Relaxed structures from a DFT study of O on N's site next to O on N's site in AlN (P63mc)

They can include metastable forms, forms that only their symmetry keeps from distorting, and reference structures, such as a clean host or a free molecule. Many lattices were held, and may come from another functional. Learned potentials proposed many of the starting structures, and made any amorphous part.

A supercell with the defect (80 Al, 78 N and 2 O atoms, charge +1, net moment 1 μB), relaxed in HSE06:
160
Lattice="-12.4285 0 0 6.2142 -5.3817 9.9579 -1.5536 13.4542 0" pbc="T T T"
Al -6.216 1.795 0.011
Al -3.108 1.799 0.006
Al -7.765 4.483 -0.001
Al -4.661 4.484 0.002
Al -1.555 4.484 0.001
Al -6.212 7.175 0.001
Al -3.109 7.174 0
Al -4.665 9.866 0.004
Al -9.323 12.557 0.004
Al -6.219 12.558 0.007
Al -3.111 12.561 0.001
N -10.875 -0.903 1.9
N -7.772 -0.904 1.905
N -4.662 -0.892 1.904
N -1.56 -0.893 1.899
N -9.319 1.783 1.896
N -6.216 1.794 1.908
N -3.107 1.801 1.905
N 0 1.787 1.898
N -10.872 4.466 1.89
N -7.767 4.485 1.902
N -4.66 4.486 1.903
N -1.548 4.493 1.907
N -9.324 7.172 1.905
N -6.216 7.174 1.905
N -3.099 7.175 1.907
N 0.015 7.183 1.925
N -10.879 9.861 1.903
N -7.76 9.871 1.886
N -4.664 9.869 1.9
N -1.569 9.875 1.888
Al -10.862 6.25 2.394
Al -0.019 8.994 2.393
Al -10.873 0.892 2.486
Al -7.766 0.89 2.492
Al -4.66 0.902 2.495
Al -1.558 0.901 2.488
Al -9.309 3.571 2.477
Al -6.212 3.588 2.494
Al -3.106 3.595 2.492
Al -0.004 3.576 2.478
Al -7.766 6.276 2.497
Al -4.659 6.278 2.491
Al -1.547 6.283 2.499
Al -9.305 8.979 2.464
Al -6.215 8.97 2.488
Al -3.119 8.971 2.48
Al -10.877 11.658 2.497
Al -7.765 11.662 2.489
Al -4.665 11.664 2.491
Al -1.562 11.675 2.478
O 1.592 6.117 4.301
N -9.272 8.997 4.347
O -0.123 9.081 4.299
N -9.336 -1.848 4.4
N -6.207 -1.786 4.39
N -3.108 -1.791 4.392
N -0.011 -1.774 4.381
N -7.766 0.879 4.393
N -4.657 0.909 4.396
N -1.558 0.906 4.389
N 1.557 0.889 4.389
N -9.306 3.566 4.382
N -6.215 3.594 4.396
N -3.093 3.612 4.394
N 0.002 3.582 4.382
N -7.814 6.291 4.4
N -4.651 6.284 4.392
N -1.467 6.331 4.404
N -6.206 8.967 4.387
N -3.11 8.972 4.382
Al -7.774 -0.919 4.979
Al -4.659 -0.886 4.982
Al -1.567 -0.879 4.979
Al 1.557 -0.906 4.982
Al -9.312 1.771 4.98
Al -6.216 1.793 4.982
Al -3.106 1.81 4.982
Al -0.002 1.78 4.977
Al 1.568 4.378 4.98
Al -7.768 4.489 4.983
Al -4.659 4.489 4.983
Al -1.537 4.506 4.982
Al -9.362 7.237 4.992
Al -6.224 7.176 4.976
Al -3.088 7.179 4.98
Al 0.098 7.235 5.016
Al 1.585 9.795 4.994
Al -7.739 9.882 4.975
Al -4.669 9.868 4.979
Al -1.639 9.93 4.982
N -6.217 -3.592 6.875
N -3.103 -3.59 6.877
N 0.012 -3.594 6.857
N 3.097 -3.591 6.88
N -7.771 -0.901 6.88
N -4.66 -0.898 6.885
N -1.551 -0.898 6.878
N 1.552 -0.898 6.879
N -6.215 1.793 6.887
N -3.106 1.795 6.884
N 0.003 1.796 6.876
N 3.106 1.793 6.88
N -7.769 4.483 6.883
N -4.661 4.484 6.885
N -1.551 4.488 6.879
N 1.554 4.498 6.854
N -9.33 7.169 6.877
N -6.217 7.174 6.875
N -3.106 7.175 6.875
N -0.007 7.173 6.894
Al -6.217 -1.796 7.466
Al -3.105 -1.795 7.466
Al 0.003 -1.79 7.471
Al 3.105 -1.79 7.47
Al -7.768 0.894 7.468
Al -4.659 0.897 7.469
Al -1.551 0.898 7.468
Al 1.553 0.896 7.47
Al -6.214 3.587 7.469
Al -3.106 3.589 7.467
Al -0.002 3.588 7.466
Al 3.109 3.586 7.467
Al -7.766 6.279 7.463
Al -4.663 6.281 7.464
Al -1.564 6.275 7.475
Al 1.553 6.283 7.49
Al -6.214 8.968 7.466
Al -3.107 8.965 7.47
Al 0.003 8.969 7.493
Al 3.105 8.969 7.474
N -4.66 -4.486 9.366
N -1.549 -4.486 9.367
N 1.552 -4.482 9.378
N 4.656 -4.484 9.368
N -6.218 -1.797 9.368
N -3.102 -1.798 9.367
N 0.001 -1.797 9.368
N 3.107 -1.792 9.371
N -4.66 0.894 9.382
N -1.551 0.896 9.369
N 1.554 0.896 9.372
N 4.662 0.898 9.374
N -6.218 3.59 9.381
N -3.105 3.589 9.371
N 0.004 3.588 9.362
N 3.099 3.588 9.365
N -7.772 6.285 9.365
N -4.661 6.281 9.366
N -1.556 6.281 9.371
N 1.55 6.278 9.375
Al -4.659 -0.913 9.939
Al -6.216 1.792 9.945
Al -3.099 1.794 9.947
Al -4.657 4.491 9.945
Al 4.647 4.493 9.939
Al -6.215 -3.592 9.954
Al -3.105 -3.593 9.953
Al -1.547 4.488 9.95
Al -6.214 7.176 9.955
